Computed values

CsTcCl5 [Pmmn] | r2SCAN+rVV10 | mass density: 3.58 g/cm3 | decomposition energy (negative if stable): 93 meV per atom | cohesive energy of the solid: 3.43 eV/atom